clean (110) surface of tungsten, reaction WOCl4 → WOCl3* + Cl* at a full inhibitor layer of butanethiol (bound by BuSH → C4H9S* + ½ H2; 6.1 per nm²), at a gas pressure of 10 Pa, in a 1.48 nm² simulation cell | transition-state theory on optB88-vdW//r2SCAN+rVV10 (remark: not checked against measurements; from a constrained structure, not a true saddle; the adsorbed precursor is ionized, so this holds only at about one per cell; the inhibitors move aside, over an unknown barrier; the top may be a constrained point on the way into the layer; the top of the way in, as none of the reaction's own was located; with estimated vibrations) | common logarithm of the net per-site reaction rate in s⁻¹ at 250 °C, competition from other reactions ignored: -27.6 | common logarithm of the net per-site reaction rate in s⁻¹ at 400 °C, competition from other reactions ignored: -21.4 | common logarithm of the net per-site reaction rate in s⁻¹ at 550 °C, competition from other reactions ignored: -17.6
bare TiN(100), reaction [C6H6N]* + CCTBA → [C6H6N]Co2(CO)5(C6H10)* + CO (CCTBA = dicobalt hexacarbonyl tert-butylacetylene) at a full inhibitor layer of aniline (bound by aniline → C6H6N* + ½ H2; 4.5 per nm²), 1.78 nm² cell, gas at 10 Pa | transition-state theory on optB88-vdW//r2SCAN+rVV10 (remark: not checked against measurements; from a constrained structure, not a true saddle; the final products' energy is unknown; with estimated vibrations) | common logarithm of the net per-site reaction rate in s⁻¹ at 150 °C, competition from other reactions ignored: -61.6 | common logarithm of the net per-site reaction rate in s⁻¹ at 250 °C, competition from other reactions ignored: -50.3 | common logarithm of the net per-site reaction rate in s⁻¹ at 350 °C, competition from other reactions ignored: -42.5
a-HfO2 slab with 6.7 surface OH per nm², reaction O-H* + HfCp(NMe2)3 → O-Hf(C5H5)(NMe2)2* + HNMe2 (HfCp(NMe2)3 = (cyclopentadienyl)tris(dimethylamido)hafnium) at a full inhibitor layer of 1,2,4-triazole (bound by triazole + OH* → C2H2N3* + H2O; 4.2 per nm²), less one molecule per cell,, at a gas pressure of 10 Pa, in a 1.19 nm² simulation cell | transition-state theory on rev-vdW-DF2//r2SCAN+rVV10 (remark: not checked against measurements; a surface atom is drawn up, over an unknown barrier; from a constrained structure, not a true saddle; one patch of a glass that a learned potential made; the top may be a constrained point on the way into the layer; with estimated vibrations) | common logarithm of the net per-site reaction rate in s⁻¹ at 150 °C, competition from other reactions ignored: -12.0 | common logarithm of the net per-site reaction rate in s⁻¹ at 250 °C, competition from other reactions ignored: -10.9 | common logarithm of the net per-site reaction rate in s⁻¹ at 350 °C, competition from other reactions ignored: -10.1
clean (111) surface of copper, reaction NiCp2 → C10H9Ni* + H* (by C-H scission; NiCp2 = bis(cyclopentadienyl)nickel) at a full inhibitor layer of aniline (bound by aniline → C6H6N* + ½ H2; 5.4 per nm²), at a gas pressure of 10 Pa, in a 1.48 nm² simulation cell | transition-state theory on rev-vdW-DF2//r2SCAN+rVV10 (remark: not checked against measurements; a surface atom is drawn up, over an unknown barrier; from a constrained structure, not a true saddle; its electronic state is in doubt; the final products' energy is unknown; with estimated vibrations) | common logarithm of the net per-site reaction rate in s⁻¹ at 150 °C, competition from other reactions ignored: -30.1 | common logarithm of the net per-site reaction rate in s⁻¹ at 250 °C, competition from other reactions ignored: -24.3 | common logarithm of the net per-site reaction rate in s⁻¹ at 350 °C, competition from other reactions ignored: -20.3
amorphous SiO2 with 4.1 OH per nm², reaction O-H* + Ru(EtCp)2 → O-Ru(EtCp)* + EtCpH (Ru(EtCp)2 = bis(ethylcyclopentadienyl)ruthenium) at a full inhibitor layer of acetylacetone (enol) (bound by Hacac → C5H7O2* + H*; 0.7 per nm²), 1.45 nm² cell, gas at 10 Pa | transition-state theory on HSE06-D3(BJ)//r2SCAN+rVV10 (remark: not checked against measurements; one patch of a glass that a learned potential made; the slab has a lower form; with estimated vibrations) | common logarithm of the net per-site reaction rate in s⁻¹ at 250 °C, competition from other reactions ignored: -14.1 | common logarithm of the net per-site reaction rate in s⁻¹ at 350 °C, competition from other reactions ignored: -12.1
bare Ru(0001), reaction Hf(NMe2)4 → Hf(NMe2)3* + NMe2* (Hf(NMe2)4 = tetrakis(dimethylamido)hafnium) at a full inhibitor layer of benzenethiol (bound by PhSH → C6H5S* + ½ H2; 1.9 per nm²), 1.57 nm² cell, gas at 10 Pa | transition-state theory on r2SCAN+rVV10 (remark: not checked against measurements; an unconfirmed saddle; the inhibitors move aside, over an unknown barrier; the product can fall back, so it assumes a further step that takes 1 s; with estimated vibrations) | common logarithm of the net per-site reaction rate in s⁻¹ at 150 °C, competition from other reactions ignored: -17.7 | common logarithm of the net per-site reaction rate in s⁻¹ at 250 °C, competition from other reactions ignored: -18.1 | common logarithm of the net per-site reaction rate in s⁻¹ at 350 °C, competition from other reactions ignored: -18.4